Computed values

formula & space group & method & result \\
\hline
Ba$_{2}$MgSn$_{7}$ intermetallic & P$\bar{4}$m2 & r²SCAN & nearest neighbours (Sn–Sn) 2.99 Å; nearest neighbours (Mg–Sn) 3.01 Å; nearest neighbours (Ba–Sn) 3.92 Å \\
C$_{15}$H$_{16}$ClCuN$_{3}$O$_{2}$ & P$\bar{1}$ & r2SCAN+rVV10 & nearest neighbours (H–O) 0.99 Å; nearest neighbours (H–C) 1.08 Å; nearest neighbours (C–O) 1.28 Å; nearest neighbours (N–C) 1.30 Å; nearest neighbours (C–C) 1.39 Å; nearest neighbours (N–Cu) 1.93 Å \\
P$_{4}$S$_{6}$ & P2$_{1}$/m & r2SCAN+rVV10 & nearest neighbours (P–S) 1.93 Å \\
Ag$_{5}$Zn$_{4}$In intermetallic & P4/mmm & r²SCAN & nearest neighbours (Ag–Zn) 2.71 Å; nearest neighbours (Ag–In) 2.99 Å \\
rubidium zinc iron bromide RbZnFe$_{2}$Br$_{8}$ & C2/m & r2SCAN+U+rVV10 & nearest neighbours (Fe–Br) 2.36 Å; nearest neighbours (Zn–Br) 2.57 Å; nearest neighbours (Rb–Br) 3.44 Å \\
NbSb3O8 & Pc & r²SCAN & nearest neighbours (Nb–O) 1.89 Å; nearest neighbours (Sb–O) 1.94 Å \\
Au7Sn2Ge2 & C2/m & r²SCAN & nearest neighbours (Ge–Ge) 2.65 Å; nearest neighbours (Au–Ge) 2.66 Å; nearest neighbours (Au–Sn) 2.76 Å \\
TaNb$_{14}$Ru intermetallic & P4/mmm & r²SCAN & nearest neighbours (Nb–Ru) 2.80 Å; nearest neighbours (Nb–Nb) 2.83 Å; nearest neighbours (Ta–Nb) 2.86 Å \\
C10H18AgN3O6 & P-1 & r2SCAN+rVV10 & nearest neighbours (O–H) 0.97 Å; nearest neighbours (N–H) 1.02 Å; nearest neighbours (C–H) 1.08 Å; nearest neighbours (O–N) 1.23 Å; nearest neighbours (C–O) 1.25 Å; nearest neighbours (C–C) 1.38 Å \\
Mg$_{2}$Ir$_{3}$Sn$_{2}$ intermetallic & R$\bar{3}$m & r²SCAN & nearest neighbours (Ir–Sn) 2.62 Å; nearest neighbours (Mg–Ir) 2.72 Å \\
yttrium palladium germanide Y$_{3}$Pd$_{2}$Ge$_{4}$ & C2/m & r²SCAN & nearest neighbours (Pd–Ge) 2.42 Å; nearest neighbours (Y–Pd) 3.08 Å; nearest neighbours (Y–Ge) 3.12 Å \\
CaMg$_{3}$Ni$_{8}$ intermetallic & R3m & r²SCAN & nearest neighbours (Ni–Ni) 2.39 Å; nearest neighbours (Mg–Ni) 2.74 Å; nearest neighbours (Ca–Ni) 2.84 Å \\
C$_{16}$H$_{11}$MnN$_{4}$O$_{3}$ & P$\bar{1}$ & r2SCAN+rVV10 & nearest neighbours (Mn–C) 1.77 Å \\
half-Heusler TiIrSb & - & r²SCAN & nearest neighbours (Ir–Sb) 2.66 Å; nearest neighbours (Ti–Ir) 2.66 Å \\
NaPr(SeO$_{4}$)$_{2}$ & P$\bar{1}$ & r²SCAN & nearest neighbours (Se–O) 1.63 Å; nearest neighbours (Pr–O) 2.40 Å; nearest neighbours (Na–O) 2.41 Å \\
CuSn$_{2}$ intermetallic & Pnma & r²SCAN & nearest neighbours (Cu–Cu) 2.57 Å; nearest neighbours (Cu–Sn) 2.75 Å \\
Cs3Dy3PaS8 & R-3m & r2SCAN+rVV10 & nearest neighbours (Pa–S) 2.74 Å; nearest neighbours (Dy–S) 2.75 Å; nearest neighbours (Cs–S) 3.49 Å \\
bismuth gold oxide BiAuO$_{2}$ & C2/m & r²SCAN & nearest neighbours (Au–O) 2.00 Å; nearest neighbours (Bi–O) 2.17 Å \\
YPd2B & P6222 & r²SCAN & nearest neighbours (Pd–B) 2.08 Å; nearest neighbours (Y–B) 2.96 Å \\
SrAg$_{5}$In intermetallic & I$\bar{4}$m2 & r²SCAN & nearest neighbours (Ag–In) 2.78 Å; nearest neighbours (Ag–Ag) 2.79 Å; nearest neighbours (Sr–Ag) 3.17 Å \\
europium silicide EuSi$_{6}$ & Cmcm & r²SCAN & nearest neighbours (Si–Si) 2.36 Å; nearest neighbours (Eu–Si) 3.12 Å \\
ScHfAu intermetallic & C2/m & r²SCAN & nearest neighbours (Hf–Au) 2.81 Å; nearest neighbours (Sc–Au) 2.88 Å \\
LaNiAgGa$_{2}$ intermetallic & P4/nmm & r²SCAN & nearest neighbours (Ni–Ga) 2.36 Å; nearest neighbours (Ag–Ga) 2.69 Å; nearest neighbours (La–Ga) 3.22 Å \\
potassium zinc plutonium oxide K$_{4}$ZnPu$_{3}$O$_{12}$ & Im$\bar{3}$m & r²SCAN & nearest neighbours (Pu–O) 1.96 Å; nearest neighbours (Zn–O) 2.22 Å; nearest neighbours (K–O) 2.96 Å \\
CsMnSn3O8 & P1 & r2SCAN+U & nearest neighbours (Mn–O) 1.92 Å; nearest neighbours (Sn–O) 1.98 Å; nearest neighbours (Cs–O) 3.05 Å \\
La2CoCuN & P4/mmm & r²SCAN & nearest neighbours (Co–N) 1.82 Å; nearest neighbours (La–N) 2.60 Å; nearest neighbours (La–Cu) 3.18 Å \\
Ba4SiSb4 & P42/nmc & r2SCAN+rVV10 & nearest neighbours (Si–Sb) 2.64 Å; nearest neighbours (Ba–Si) 3.43 Å \\
Ca$_{8}$MgRh$_{2}$ intermetallic & C2/m & r²SCAN & nearest neighbours (Ca–Rh) 2.97 Å; nearest neighbours (Ca–Mg) 3.44 Å \\
Ba$_{2}$SrAg$_{6}$ intermetallic & P6/mmm & r²SCAN & nearest neighbours (Ag–Ag) 2.76 Å; nearest neighbours (Sr–Ag) 3.50 Å; nearest neighbours (Ba–Ag) 3.52 Å \\
PdCuAu intermetallic & I4mm & r²SCAN & nearest neighbours (Pd–Cu) 2.58 Å; nearest neighbours (Cu–Au) 2.65 Å \\
nickel cobalt selenide Ni$_{2}$CoSe$_{6}$ & C2/m & r2SCAN+rVV10 & nearest neighbours (Co–Se) 2.34 Å; nearest neighbours (Ni–Se) 2.36 Å \\
manganese vanadium sulfide MnV$_{2}$S$_{6}$ & C2/m & r2SCAN+rVV10 & nearest neighbours (Mn–S) 2.32 Å; nearest neighbours (V–S) 2.32 Å \\